First-principles data

crystal & space group & functional & remark & formation energy from the elements [eV atom⁻¹] & measured \\
\hline
In$_6$AlAs$_6$P & R3m, rhombohedral & AM05 & doubtful: it includes the strain energy of another functional's geometry & -0.2 & - \\
PdIn2SnBi & P3m1 & optB88-vdW & - & -0.1 & - \\
Rb$_2$LuInI$_6$ & Fm$\bar{3}$m, cubic & DFT-LDA & doubtful: it includes the strain energy of another functional's geometry & -1.4 & - \\
Ga$_5$Al$_3$N$_7$Sb & P3m1, trigonal & DFT-LDA & doubtful: it includes the strain energy of another functional's geometry & -0.9 & - \\
BaAu2As2 & P21/m & GGA-PBEsol & - & -0.6 & - \\
BaCuAl3 & I4mm & r2SCAN+SOC & - & -0.2 & - \\
NdNiSi3 & I4mm & SevenNet-0 (machine-learned potential) & - & -0.7 & - \\
Al$_2$Ga$_2$P$_2$AsSb & Pmm2, orthorhombic & GGA-PBEsol & - & -0.3 & - \\
ZrTi$_2$CuCd$_2$ & I4/mmm, tetragonal & GGA-PBEsol & - & -0.1 & - \\
SrCu$_2$O$_3$ & Pmmn, orthorhombic & GGA-PBEsol & - & -1.4 & - \\
Ta7Pt & I4/mmm & r²SCAN & - & -0.2 & - \\
wolframite-type ScNbO4 & P2/c & WC & doubtful: it includes the strain energy of another functional's geometry & -3.3 & - \\
MgZn$_5$S$_3$Te$_3$ & P3m1, trigonal & PET-OMAD-S (machine-learned potential) & - & -0.6 & - \\
RbTlAu$_2$I$_4$ & I222, orthorhombic & GGA-PBEsol & - & -0.7 & - \\
ZrPbO$_4$ & Cmmm, orthorhombic & GGA-PBEsol & - & -2.2 & - \\
AgHg2GaTe4 & I-42m & r2SCAN+D3(BJ)-ATM+SOC & - & -0.3 & - \\
CuAu-type NiPt & - & RPA@PBEsol & doubtful: it includes the strain energy of another functional's geometry & -0.1 & Pt0.5Ni0.5 (alloy, Fm-3m): formation enthalpy -9.264 kJ/mol (298 K, solid solution, from solid Pt and Ni) \\
TaCu$_5$Al$_4$ & P4/mmm, tetragonal & MS0 & - & -0.2 & - \\
Ir6Cu3Mg2Zn & Cmm2 & HSE & - & -0.1 & - \\
PdRuGe & P6$_3$/mmc, hexagonal & r²SCAN & - & -0.1 & - \\
YHfNi$_4$Ga$_2$ & P$\bar{6}$m2, hexagonal & GGA-PBEsol & - & -0.6 & - \\
Cd5S3SeTe & R3m & HSE & - & -0.7 & - \\
Ta3Mo4 & R3m & TM & doubtful: it includes the strain energy of another functional's geometry & -0.1 & - \\
LiAgMgSiSe3Te & P1 & GGA-PBEsol & - & -0.6 & - \\
ZrNbCB & P4/mmm, tetragonal & MACE-MPA-0 (machine-learned potential) & - & -0.5 & - \\
Co$_2$Ga$_3$ & P$\bar{3}$m1, trigonal & AM05 & - & -0.3 & - \\
Al$_2$At$_3$ & I4$_1$/amd, tetragonal & vdW-DF-cx & doubtful: it includes the strain energy of another functional's geometry & 0.0 & - \\
Hf$_2$ZrCuN & P4/mmm, tetragonal & r²SCAN & - & -0.8 & - \\
Al$_2$Sn$_2$SeS$_3$ & Fmm2, orthorhombic & MACE-MPA-0 (machine-learned potential) & - & -0.7 & - \\
Hf$_2$GaBi$_3$ & P$\bar{4}$m2, tetragonal & MS1 & doubtful: it includes the strain energy of another functional's geometry & -0.2 & - \\
Mg6RuIn2 & P-62m & r²SCAN & - & -0.1 & - \\
Fe$_2$P$_2$O$_7$ & C2/m, monoclinic & rev-vdW-DF2 & doubtful: it includes the strain energy of another functional's geometry & -1.9 & - \\